First-principles data

MgCrB₄ (space group Pbam, orthorhombic), (010) slab by GGA-PBEsol -> work function 4.79 eV
CaAg₂Al₃ (space group P6/mmm, hexagonal), (11-21) slab by r²SCAN -> work function 4.07 eV
Sc₂GeS (space group R-3m, rhombohedral), (10-14) slab by r²SCAN -> work function 4.01 eV
MgFe₆Ge₆ (space group P6/mmm, hexagonal), (10-11) slab by r²SCAN -> work function 4.19 eV
monoclinic silver(II) oxide, (111) slab by r²SCAN -> work function 5.89 eV
CoAl₆ (space group Cmcm, orthorhombic), (201) slab, nonmagnetic calculation by r²SCAN -> work function 4.22 eV
LaMg₂Bi₂ (space group P-3m1, trigonal), (11-21) slab by GGA-PBEsol -> work function 3.71 eV
Rh₅Pt₄ (space group I4/mmm, tetragonal), (301) slab by r²SCAN -> work function 5.33 eV
La₂Pd₆H (space group Fm-3m, cubic), (331) slab by r²SCAN -> work function 3.31 eV
A15 Mo3Si (space group Pm-3n), (110) surface by r²SCAN -> work function 4.58 eV
Hf₂V₂C₃ (space group C2/m, monoclinic), (001) slab by r²SCAN -> work function 3.99 eV
YbIn₃ (space group Pm-3m, cubic), (211) slab by r²SCAN -> work function 3.70 eV
Sc₅SbSe₄ (space group Immm, orthorhombic), (011) slab by r²SCAN -> work function 2.58 eV
BaPdGe₂ (space group Cmcm, orthorhombic), (110) slab by r²SCAN -> work function 2.49 eV
Mn4Al11 (space group P-1), (001) surface by r²SCAN -> work function 4.32 eV
Zr₃N₂ (space group R-3c, rhombohedral), (11-20) slab by r²SCAN -> work function 3.32 eV